Task: estimate the r2SCAN+rVV10 result for LaBiSbO6 in Cmc21, #36.
Answer: density 7.59 g/cm³, ΔE vs. competing phases 35 meV per atom and cohesive energy (E_coh) 5.08 eV per atom

Task: estimate the r2SCAN result for Li2AgSiO4 in I-42m, #121.
Answer: net spin moment 0.00 μB/atom

Task: estimate the r2SCAN+rVV10 result for CrVTe4 in P21/c.
Answer: volume per atom 24.9 Å3/atom

Task: estimate the r2SCAN result for a (100)-oriented PtSO4 surface in P42/m, #84.
Answer: ionization energy 6.87 eV

Q: What does r2SCANh give for Be2C in P63mc, #186?
A: The formation energy is -0.27 eV per atom.
Experimentally, Be2C (Fm-3m) has a formation enthalpy of -117.2 kJ/mol (298 K).

Task: estimate the HSE06 result for Fr5InTe4 in I222.
Answer: theoretical direct gap E_g^dir 2.26 eV

Task: estimate the r2SCAN result for ScW2N5 in P-3, #147.
Answer: theoretical direct gap E_g^dir 0.34 eV

Task: estimate the r2SCAN+U result for FeOsO4 in P-421m.
Answer: net spin moment 0.00 μB/atom

Q: What does r2SCAN+rVV10 give for InSbTe in P-3m1, #164?
A: The net spin moment is 0.00 μB/atom.

Task: estimate the r2SCAN result for B5C2 in C2/c.
Answer: volume per atom 6.8 Å3/atom

Task: estimate the r2SCAN result for In in Cmce, #64.
Answer: net spin moment 0.00 μB/atom

Q: What does r2SCAN+rVV10 give for Ga2Nb3S6 in R32, #155?
A: The density is 4.49 g/cm³, the ΔE vs. competing phases is 88 meV per atom, the cohesive energy (E_coh) is 5.13 eV per atom and the density of states at the Fermi energy is 0.26 per eV per atom.

Q: What does r2SCAN+DMFT at 600 K with a fixed double counting give for Fe7Al in Im-3m (double counting: fixed, kelvin: 600)?
A: The relative DMFT spectral weight of the magnetic ions at the poorer gap edge (taken as 0 for no gap or a gap set by a wide band) is 0.00 %.

Task: estimate the r2SCAN+U result for K2Mn7Fe4O20(OH)2 in P1, #1.
Answer: elastic shear modulus 75.9 GPa and modulus of elasticity 195 GPa

Task: estimate the optB86b-vdW result for GeSe in P21/m.
Answer: net spin moment 0.00 μB/atom

Q: What does PBEsol give for LuCoC in P42/mmc?
A: The density is 9.93 g/cm³, the ΔE vs. competing phases is 0 meV per atom and the density of states at the Fermi energy is 0.59 per eV per atom.